TaIr (Pmma), (101) top surface, current in that plane and perpendicular to [010], single crystal with fully diffuse surfaces / PBEsol + a Boltzmann size-effect model (remark: not checked against measurements; its bulk resistivity comes from a calculation that missed its lab check; the lattice has imaginary phonons at 295 K in one or more functionals) / resistivity of a 5 nm wide square wire at 295 K: 64.0 μΩ·cm / resistivity of a 10 nm wide square wire at 295 K: 53.3 μΩ·cm / resistivity of a 20 nm wide square wire at 295 K: 48.0 μΩ·cm